crystal, space group, system, theory, remark, result
rhombohedral MgBe2Zn2Se5, #160, at the lattice parameters of MgBe2Zn2S5, LAK, -, calculated smallest direct gap 3.872 eV
PNO, Cc, +3% biaxial strain in the (001) plane, HSE06, -, volume 13 Å³/atom
tetragonal PtPd3Mn4, #139, "ε_[100] = -1.2%, uniaxial", SevenNet-0 (machine-learned potential), -, volume 15 Å³/atom
trigonal GaAl3N4, #156, "ε_[0001] = +1.2%, uniaxial", r2SCAN, without LO-TO splitting, highest zone-center phonon 825 cm-1
monoclinic BaAgBiTe3, #11, -, mTASK, doubtful, hole mass (harmonic mean over directions) 0.782 m_e
rhombohedral V2GaC, #166, -, BLYP, -, density of states within about 0.2 eV of the Fermi level 0.633 states/eV per atom; mean Fermi velocity 3.096 10⁵ m/s
LaFeGe, I41md, -, r2SCAN, not the ground state, density of states within about 0.2 eV of the Fermi level 0.619 states/eV per atom; spin polarisation near the Fermi level -38.73 %; largest spin moment on one atom 2.919 μB
tetragonal AgCu2Br4, #82, -, GFN1-xTB (tight binding), -, density of states within about 0.2 eV of the Fermi level 2.053 states/eV per atom; shear modulus (Hill average) 5.41 GPa; Young's modulus (Hill average) 14.28 GPa; elastic constant C11 17.43 GPa; elastic constant C12 11.27 GPa; elastic constant C13 10.81 GPa
trigonal Ti2Sn3S4Se6, #156, -, PBEsol, doubtful: it includes the strain energy of another functional's geometry, formation energy -0.6 eV/atom
CuHg2InSe4, I-4, +0.5% biaxial strain in the (001) plane, r2SCAN, -, volume 27 Å³/atom
orthorhombic CaCdHgF6, #44, at the lattice parameters of SrCaHgF6, r2SCAN, -, mean distance to the nearest neighbour 2.404 Å; mean distance from the Cd site to its 8 nearest neighbours 2.401 Å
La3In2, Immm, -3.6% biaxial strain in the (010) plane, HSEsol+SOC, -, calculated band gap 0.0 eV